DFT results

r2SCAN+rVV10 gives a free-standing (110) film of 5 cation layers cut from α-PbO2-type (Pbcn) SnO2 (indexed on a 4.7 × 5.7 × 5.2 Å cell, bare) (remark: not checked against measurements) a mean bond length in cation layer 1 (counted from the surface, mean of both faces) of 2.047 Å, a mean bond length in cation layer 2 (counted from the surface, mean of both faces) of 2.060 Å and a mean bond length in cation layer 3 (counted from the surface, mean of both faces) of 2.063 Å.
r2SCAN+rVV10 gives a free-standing (001) slab of antipolar orthorhombic (Pbca) Hf0.5Zr0.5O2 with 6 cation layers (indices in the a, b, c = 10.0, 5.2, 5.1 Å setting, Hf/Zr alternating plane by plane, after adsorption of 2 H2O per side per 53 Å² cell) (remark: not checked against measurements) a mean bond length in cation layer 1 (counted from the surface, mean of both faces) of 2.087 Å, a mean bond length in cation layer 2 (counted from the surface, mean of both faces) of 2.141 Å and a mean bond length in cation layer 3 (counted from the surface, mean of both faces) of 2.141 Å.
r2SCAN+rVV10 predicts that free-standing wz-GaN(0001) (bulk space group P6_3mc, thickness of 2 cation layers) (2×2 cell, with 1 × (N³⁻ added on the positive face and N³⁻ taken off on the negative face) per 35 Å² cell, faces named by its polarization as cut) (remark: not checked against measurements; the film left that phase as it relaxed, and what it became depends on the search; the phase may yet survive in DFT) has a mean bond length in cation layer 1 (counted from the polarization's positive face) of 1.931 Å and a mean bond length in cation layer 2 (counted from the polarization's positive face) of 1.920 Å.
r2SCAN+rVV10 gives a free-standing (001) film of 10 cation layers cut from rutile (P42/mnm) TiO2 (2×2 cell, with 12 H2O taken up on each face per 84 Å² cell) (remark: not checked against measurements; some molecules are loosely bound and turn easily; sensitive to the arrangement of H) a mean bond length in cation layer 1 (counted from the face with the higher vacuum level) of 1.936 Å, a mean bond length in cation layer 2 (counted from the face with the higher vacuum level) of 1.947 Å, a mean bond length in cation layer 3 (counted from the face with the higher vacuum level) of 1.952 Å, a mean bond length in cation layer 4 (counted from the face with the higher vacuum level) of 1.952 Å, a mean bond length in cation layer 5 (counted from the face with the higher vacuum level) of 1.953 Å and a mean bond length in cation layer 6 (counted from the face with the higher vacuum level) of 1.953 Å.
r2SCAN+rVV10 gives an unsupported 6-cation-layer (100) slab cleaved from ferroelectric o-ZrO2 (Pca21) (polar axis along c, under -1.5% biaxial strain, clean surfaces) (remark: not checked against measurements) a mean bond length in cation layer 1 (counted from the surface, mean of both faces) of 2.046 Å, a mean bond length in cation layer 2 (counted from the surface, mean of both faces) of 2.111 Å and a mean bond length in cation layer 3 (counted from the surface, mean of both faces) of 2.126 Å.
r2SCAN+rVV10 gives a substrate-free HfO2 film 12 cation layers thick, cut parallel to the (001) plane of the tetragonal P42/nmc crystal (indexed with a = 3.6 Å, b = 3.6 Å, c = 5.2 Å, no adsorbates) (remark: not checked against measurements) a mean bond length in cation layer 1 (counted from the surface, mean of both faces) of 2.037 Å, a mean bond length in cation layer 2 (counted from the surface, mean of both faces) of 2.101 Å, a mean bond length in cation layer 3 (counted from the surface, mean of both faces) of 2.129 Å, a mean bond length in cation layer 4 (counted from the surface, mean of both faces) of 2.137 Å, a mean bond length in cation layer 5 (counted from the surface, mean of both faces) of 2.140 Å and a mean bond length in cation layer 6 (counted from the surface, mean of both faces) of 2.141 Å.
r2SCAN+rVV10 predicts that free-standing wz-ZnO(10-10) (bulk space group P6_3mc, thickness of 6 cation layers) (2×1 supercell, 5 H2O adsorbed on each surface per 34 Å² cell) (remark: not checked against measurements) has a mean bond length in cation layer 1 (counted from the surface, mean of both faces) of 1.961 Å, a mean bond length in cation layer 2 (counted from the surface, mean of both faces) of 1.969 Å and a mean bond length in cation layer 3 (counted from the surface, mean of both faces) of 1.969 Å.
r2SCAN+rVV10 predicts that a freestanding (11-20)-oriented α-Al2O3 (corundum structure, R-3c) film 6 cation layers thick (indexed in a 4.8 × 4.8 × 13.0 Å basis, double-sided replacement of oxygen with NH, 2 per side per 36 Å² cell) (remark: not checked against measurements) has a mean bond length in cation layer 1 (counted from the surface, mean of both faces) of 1.876 Å, a mean bond length in cation layer 2 (counted from the surface, mean of both faces) of 1.904 Å and a mean bond length in cation layer 3 (counted from the surface, mean of both faces) of 1.898 Å.
r2SCAN+rVV10 gives a free-standing (01-11) film of 6 cation layers cut from hexagonal (P-3m1) La2O3 (indexed to lattice parameters 3.9, 3.9 and 6.1 Å, clean slab with relaxed in-plane lattice vectors, areas of the bulk-truncated slab) (remark: not checked against measurements) a mean bond length in cation layer 1 (counted from the surface, mean of both faces) of 2.408 Å, a mean bond length in cation layer 2 (counted from the surface, mean of both faces) of 2.443 Å and a mean bond length in cation layer 3 (counted from the surface, mean of both faces) of 2.440 Å.
r2SCAN+rVV10 predicts that free-standing wz-AlN(0001) (bulk space group P6_3mc, thickness of 6 cation layers) ((2×2) surface cell, NH2⁻ on the positive face and H⁺ on the negative face, 4 of each added per 33 Å²) (remark: not checked against measurements) has a mean bond length in cation layer 1 (counted from the polarization's positive face) of 1.886 Å, a mean bond length in cation layer 2 (counted from the polarization's positive face) of 1.893 Å, a mean bond length in cation layer 3 (counted from the polarization's positive face) of 1.892 Å, a mean bond length in cation layer 4 (counted from the polarization's positive face) of 1.892 Å, a mean bond length in cation layer 5 (counted from the polarization's positive face) of 1.894 Å and a mean bond length in cation layer 6 (counted from the polarization's positive face) of 1.880 Å.
r2SCAN+rVV10 predicts that a free-standing (111) film of 5 cation layers cut from cubic (fluorite, Fm-3m) CeO2 (with 1 × (O replaced by 2 F) on each face per 51 Å² cell) (remark: not checked against measurements) has a mean bond length in cation layer 1 (counted from the surface, mean of both faces) of 2.309 Å, a mean bond length in cation layer 2 (counted from the surface, mean of both faces) of 2.349 Å and a mean bond length in cation layer 3 (counted from the surface, mean of both faces) of 2.350 Å.